First-principles data

Task: estimate the r2SCAN result for Pb₂Ti₄O₉F₂ [C2/m] (under biaxial strain of +2% in the (010) plane, other dimensions fixed).
Answer: energy difference ΔE with respect to the unstrained lattice 7.055 meV/atom and mean in-plane stress (negative in compression) 4.862 GPa

Task: estimate the rVV10 result for VPd3 [P63/mmc] (-0.75% biaxial strain in the (0001) plane).
Answer: energy difference ΔE with respect to the unstrained lattice 1.745 meV/atom and mean in-plane stress (negative in compression) -2.565 GPa